{"compound": "amorphous InGaZnO4", "system": "Zn atom (bonded to 4 O; to 5 O without the defect; 2.32 Å from the defect) at an O vacancy (charge +2; the missing O was bonded to 3 In and 1 Zn; nearest metals In at 2.2 Å, Zn at 2.3 Å, In at 2.4 Å, In at 2.6 Å and Ga at 3.1 Å)", "method": "r²SCAN", "remark": "such values missed their lab check; a learned potential made the glass", "⁶⁷Zn quadrupolar coupling constant C_Q [MHz]": -19.8, "asymmetry parameter of the nuclear quadrupole interaction": 0.86}